Simulation summary

According to HSE06, substitutional Tc on the Ga site in IGZO (InGaZnO4) (P2/m) (Ga and Zn ordered in rows, charge +3, spin 1/2, about Cs symmetry, nucleus: O with 1 Tc at 1.84 Å and 3 In at 2.34 to 2.38 Å, 1.84 Å from the atom with the most spin) has a Fermi contact hyperfine coupling a_iso of ¹⁷O of -4.29 MHz, an axial component of the ¹⁷O hyperfine tensor, (A∥ − A_iso)/2 of -15.9 MHz, a nuclear quadrupole coupling constant of ¹⁷O of 2.89 MHz, a quadrupole asymmetry parameter of 0.26, a Voronoi spin population of the atom of 0.076 electrons and a net s-electron spin within the atom's projector augmented-wave sphere of 0.001 electrons.
According to r2SCAN+rVV10, MoOCl4 adsorbed on α-cristobalite SiO2(101) with 2.4 OSiMe3 and 2.4 OH per nm² (coverage 0.61 per nm², intact) (remark: one of several forms of this termination) has a substrate deformation energy E_def,sub of 0.04 eV, an adsorbate deformation energy of 0.01 eV, an interaction energy between the deformed adsorbate and the deformed surface of -0.61 eV, a nonlocal correlation contribution to the adsorption energy (dispersion) of -0.44 eV, a ΔZPVE upon adsorption of 0.02 eV and a highest-frequency harmonic mode of the adsorbate of 1045 cm^-1.
According to PBE0-D3(BJ), the gas-phase reaction SnMe3(OSiH3) → SnMe3 + OSiH3 has a d(Sn-O) to the leaving ligand in the reactant of 1.987 Å, a total Wiberg-Mayer bond order to the dissociating ligand of 0.66, a relaxed force constant of the cleaved bond, before cleavage of 279 N/m, a sum of Bader atomic charges over the leaving ligand in the reactant of -0.72 e and a ΔE_elec for dissociation into unrelaxed fragments of 437 kJ/mol.
At the PBEsol + Landauer transport level, Si substituting for Sc at the Σ5 (310)[001] symmetric tilt grain boundary in L12 Al3Sc (1.89 solute atoms per nm²) (remark: the same calculation in r2SCAN missed its lab check on pure metals' clean boundaries; the solute changed the boundary's structure; may not be converged) shows a change in specific resistance relative to the clean grain boundary of 0.050 fΩ m², a RA of 1.81 fΩ m², an average reflection probability R of 51.3 % and a G/A (Landauer) of 0.2830 ×10¹⁵ S/m².
According to rev-vdW-DF2//r2SCAN+rVV10, the reaction Ga* + pyridine(g) → Ga(py)* (py = pyridine) at a top Ga atom (originally bonded to 3 F and 2 O) on fluorinated β-Ga2O3(010), with 11.6 F per nm² (1.37 nm² cell) (remark: not checked against measurements; the surface is metastable, as it has a lower form) has a ligand uptake energy (negative = exothermic) of -1.93 eV.
According to RPBE//rev-vdW-DF2, cyclo[C(CH2CH3)CH2CH2CH2CH] adsorbed on Ir(211) (remark: the same calculation in rev-vdW-DF2 missed its lab check) has an adsorption energy, with more negative values meaning stronger binding of -0.79 eV and a formation energy (reference species: CH₄(g), H₂(g)) of 6.01 eV.
At the rev-vdW-DF2//r2SCAN+rVV10 level, the removal of one surface atom as CO2(g) on initially bare diamond(100), with symmetric dimers (2×1), after adsorbing 15.8 O per nm² (1.01 nm² cell) (remark: not checked against measurements; a rebuilt layer, which a real surface needn't reach; an upper bound; r2SCAN+rVV10's magnetism here may be an artefact) shows a minimum removal energy over the sites sampled, any ligands coming from the surface of 3.31 eV.
At the PBEsol ΔSCF on r2SCAN+rVV10 geometries level, an N atom (bonded to 2 N, and to Ru of the surface) of intact adsorbed benzotriazole on clean Ru(0001) surface (θ = 0.99 nm⁻²) (remark: its lab check passed, but had no case like this) shows an EB(N 1s) (EF = 0, calibrated to one experimental line) of 399.40 eV.
According to rev-vdW-DF2, an ordered monolayer of the phosphonic acid C11H25O4P (R-PO(OH)2 → RPO3H* + ½ H2, R = 11-hydroxyundecyl) on bare W(110) (4.04 molecules per nm², 2 per cell) (remark: this kind of calculation missed its lab check; such tilts were far too large) has a mean θ_tilt (tail axis to surface normal) of 42.5 deg.
At the optB88-vdW//rev-vdW-DF2 level, the reaction Ti(N(CH3)2)2(NH2)Cl* → Ti(N(CH3)2)2Cl* + NH2* on N/Ti-terminated TiN(100) (remark: this method puts whole depositions too far uphill) shows a reaction energy relative to isolated adsorbed species, without coadsorbate interactions of 1.41 eV.
According to r2SCAN + T-matrix and Boltzmann transport, Fe on In's site in bixbyite In2O3 (Ia-3) (S6-symmetric In site, charge +2, 3 unpaired electrons, no free-carrier scattering, 1e20 defects/cm³) (remark: this method missed its lab check on dopants that give free carriers; the defect's scattering is probably a little low; leaves out scattering by the defect's spin or reorientation; the change in the bonds probably reaches beyond the atoms calculated) has a 200 K lattice thermal conductivity of 19.5 W/m·K, a 400 K lattice thermal conductivity of 8.92 W/m·K and a 600 K lattice thermal conductivity of 6.03 W/m·K.
At the r2SCAN-D4//PBE0-D3(BJ) level, the gas-phase reaction MoO2Cl2(NH3) → MoO2Cl2 + NH3 (remark: this method missed its lab check) shows a BDE at 298 K of 66.1 kJ/mol.
At the ωB97M-V/SMD//B3LYP-D4 with no outer waters level, [Cu(OH)₃(H₂O)] dissolved in water (singlet, square-planar structure) shows an IAO charge on Cu of 1.55 e, a mean IAO partial charge on the OH ligands of -0.57 e, a q_IAO(H2O ligand) of 0.15 e and an IAO partial charge of the most positively charged hydrogen atom of 0.450 e.
At the harmonic transition-state theory on optB88-vdW//rev-vdW-DF2 level, the dissociation of adsorbed CHCHCHCHCHCC into adsorbed CCHCHCHCHCC and H on Mo(110) (remark: the same calculation in rev-vdW-DF2 missed its lab check on barriers) shows a log₁₀ of the forward rate constant kf (s⁻¹) at 200 °C of 8.0, a log₁₀ of the forward rate constant kf (s⁻¹) at 300 °C of 8.9, a log₁₀ of the forward rate constant kf (s⁻¹) at 400 °C of 9.5 and a log10 of the reverse rate constant in s⁻¹ at 300 °C, per site at unit coverages of 5.5.
According to PBEsol, the Bᵢ defect in beta-Si₃N₄ (at the energy minimum of the migration path) (remark: not checked against measurements) has a charge-state +1 relaxation volume, Fermi level pinned to the valence band edge of 6.7 Å^3 and a relaxation volume for q = +1, EF at the CBM of 8.8 Å^3.
At the rev-vdW-DF2 level, the band of the O-H stretch of OH bonded to two Hf (one mode per cell) at the reacting site after the step OH* + CF3COOH → O2CCF3* + H2O on HfO₂(1̄11) (monoclinic, hydroxylated, terminal OH 2.3/nm², bridging OH 2.3/nm²) (cell area 1.3 nm²) (remark: the product may have lower forms) shows a mean length of the bonds involved in the stretch of 0.973 Å.
According to LAK on r2SCAN geometries, a Zn atom (bonded to 4 O at 1.91 to 2.06 Å) in a-InGaZnO (In:Ga:Zn = 5:1:3) (pristine, quenched model 4) (remark: such values missed their lab check; a learned potential made the glass; the sign means little, as η is near 1) has an electric quadrupole interaction constant C_Q(⁶⁷Zn) of 17.9 MHz.
According to LAK on r2SCAN geometries, heavily sulfur-doped GaAs (F-43m, 1.4×10²¹ dopant atoms/cm³ on 6.25% of the arsenic sites) (periodically repeated neutral dopants, lattice constants fixed at the undoped r2SCAN values, no SOC) (remark: the same calculation in HSE06 missed its lab check) has a computed ΔEg on doping (host-like band edges) of -0.125 eV.
At the harmonic transition-state theory on RPBE//rev-vdW-DF2 level, the elementary step CH₂C(CH₂)NH₂* + * → CH₂C(CH₂)NH* + H* on NiSi₂(111) with Si termination shows a log₁₀ of the forward rate constant kf (s⁻¹) at 200 °C of 6.3, a log₁₀ of the forward rate constant kf (s⁻¹) at 300 °C of 7.4, a log₁₀ of the forward rate constant kf (s⁻¹) at 400 °C of 8.2 and a log10 of the reverse rate constant in s⁻¹ at 300 °C, per site at unit coverages of 4.9.
At the PBEsol + Boltzmann transport level, D513 Cu2Al3(11-20) with one adsorbed N atom per cell (in-plane cell area 142 Å²) (remark: the same calculation in r2SCAN missed its lab check on pure metals; a wider cell would probably scatter more) shows a complement of the specularity parameter, 1 - p (0 for specular scattering) of 0.577, a resistivity size-effect coefficient per surface, Δρ × t, thick-film limit, average over current directions of 15.54 μΩ cm nm, a (ρ_film − ρ0)·t/2 for a thick film with two identical surfaces, j ∥ [0001] of 19.12 μΩ cm nm, a (ρ_film − ρ0)·t/2 for a thick film with two identical surfaces, j ∥ [11̄00] of 11.92 μΩ cm nm, a σ_diff per defect of 42.7 Å² and an increase in ρt over the clean surface, normalized to 1 defect per nm² of 11.50 μΩ cm nm.
According to rev-vdW-DF2, AlH(CH₃)₂Br* dissociation to AlH(CH₃)Br* + CH₃* on Al₃Ta(110)-Al (remark: the barrier may be too low, as DFT didn't follow the whole path) has an Al–C distance in the transition state, breaking bond of 2.61 Å, an abs(ν_imag) at the TS, rigid slab of 54 cm^-1, a net Bader charge of the adsorbate at the transition state of -1.35 e and a zero-point energy correction to the forward activation energy of -0.02 eV.
At the r²SCAN level, an O atom (bonded to 2 In and 1 Zn; 2.57 Å from the defect) at an O vacancy (charge 0; the missing O was bonded to 3 In and 1 Zn; nearest metals In at 1.2 Å, Zn at 2.1 Å, In at 2.3 Å, In at 3.1 Å and In at 3.2 Å) in amorphous oxide of In and Zn in the atomic ratio 1:2 (remark: such values missed their lab check; a learned potential made the glass; the structure isn't a minimum in HSE06; the sign means little, as η is near 1) shows a NQCC C_Q for ¹⁷O of 3.95 MHz and a η (EFG) of 0.98.
According to transition-state theory on r2SCAN+rVV10, the reaction Si-H + H2 → Si-H + H2 of one molecule with one Si-H bond in SiN:H (amorphous, H content 20 at.%, model Si₄₄N₆₂H₂₆) (for one typical Si–H bond of length 1.48 Å, with Si bound to 1 H and 3 N and the departing H bound to 1 Si) (remark: not checked against measurements; the glass is a bond-switching model; other bonds change too; no tunnelling or back reaction) has a log₁₀(k0/s⁻¹) at 25 °C, with the zero-point term absorbed into the prefactor k0 of 12.2, a base-10 logarithm of the unimolecular rate constant in s⁻¹ for reaction of the pre-reactive complex at 400 °C of -7.2, a common logarithm of the rate per bond in s⁻¹ at sorption equilibrium with 1 bar of gas at 400 °C of -12.7, a log₁₀(k0/s⁻¹) at 400 °C, with the zero-point term absorbed into the prefactor k0 of 12.0, a base-10 logarithm of the unimolecular rate constant in s⁻¹ for reaction of the pre-reactive complex at 900 °C of 0.8 and a common logarithm of the rate per bond in s⁻¹ at sorption equilibrium with 1 bar of gas at 900 °C of -4.5.
According to DD-PBE0 on r2SCAN+rVV10 geometries, the Ruddlesden-Popper form of Ba₃Ti₂O₇ ((001) film at 0% biaxial strain, space group Fmm2) (remark: not checked against measurements) has a computed band gap of 3.9 eV.